Task: estimate the SCAN+rVV10 result for arsenopyrite-type rhodium diphosphide(100) surface (10.6 Å film) (remark: doubtful: it includes the strain energy of another functional's geometry).
Answer: surface energy 1.42 J m⁻²

Q: What does MACE-MPA-0+D3(BJ) (machine-learned potential) give for K₃Cl₂I(11-20) surface (space group P-3m1, trigonal) (6.9 Å film)?
A: The surface energy is 0.39 J m⁻².

Q: What does DFT (LDA) give for TiAl₂(010) surface (space group Pmmn, orthorhombic) (7.5 Å film) (remark: doubtful: it includes the strain energy of another functional's geometry)?
A: The surface energy is 1.73 J m⁻².

Task: estimate the DFT (r2SCAN) result for WCu₄Al₃(110) surface (space group P4/mmm, tetragonal) (5.8 Å film).
Answer: surface energy 1.51 J m⁻²

Q: What does DFT (r2SCAN) give for Nb₈Ru(101) surface (space group I4/mmm, tetragonal) (9.2 Å film)?
A: The surface energy is 2.63 J m⁻².

Task: estimate the PET-MAD-S 1.6 (machine-learned potential) result for the (100) surface of NbWMo (space group I4mm) (11.1 Å film).
Answer: surface energy 3.37 J m⁻²

Q: What does DFT (r2SCAN) give for the (110) surface of WPd3Cu2 (space group P4/mmm) (5.9 Å film)?
A: The surface energy is 2.07 J m⁻².

Task: estimate the PET-OMat-S (machine-learned potential) result for the (010) surface of CaTi2N3 (space group Immm) (6.2 Å film).
Answer: surface energy 1.14 J m⁻²

Task: estimate the PET-OMat-S (machine-learned potential) result for Ti₃In(110) surface (space group Fm-3m, cubic) (4.6 Å film) (remark: doubtful: the cells may differ in a second way, such as a distortion that only some of them made, so their differences needn't come from the stated change).
Answer: surface energy 1.32 J m⁻²

Q: What does hybrid DFT (HSE06) give for Ir₄Cu(101) surface (space group I4/m, tetragonal) (6.4 Å film) (remark: doubtful: it includes the strain energy of another functional's geometry)?
A: The surface energy is 3.02 J m⁻².

Task: estimate the DFT (r2SCAN) result for the (010) surface of FeIr3Zn2 (space group Cmmm) (19.0 Å film).
Answer: surface energy 2.37 J m⁻²

Task: estimate the hybrid DFT (HSE06) result for LuBiO₄(010) surface (space group C2/c, monoclinic) (10.9 Å film).
Answer: surface energy 1.20 J m⁻²

Task: estimate the r2SCAN+rVV10 result for ZrNiCuAl(110) surface (space group F-43m, cubic) (6.5 Å film).
Answer: surface energy 2.12 J m⁻²

Q: What does CHGNet 0.3.0 (machine-learned potential) give for Ag₂CrO₂(10-10) surface (space group P-3m1, trigonal) (10.1 Å film)?
A: The surface energy is 0.72 J m⁻².

Task: estimate the DFT-PBEsol result for the (110) surface of CaMoO4 (space group I41/amd) (5.2 Å film).
Answer: surface energy 0.49 J m⁻²

Task: estimate the MS0 result for In₂PSb(010) surface (space group P2₁/m, monoclinic) (11.0 Å film) (remark: doubtful: it includes the strain energy of another functional's geometry).
Answer: surface energy 0.42 J m⁻²